Calculated properties

Q: What does PBEsol give for a Zn-on-Al substitution in rhombohedral AlIn$_2$O$_6$Sc in R3, no. 146 (1/4 substitution)?
A: The lattice constant a is 5.309 Å, the lattice constant c is 14.08 Å, the mean distance from the doped site to its 6 nearest neighbours is 2.078 Å and the change in volume per atom is 1.337 %.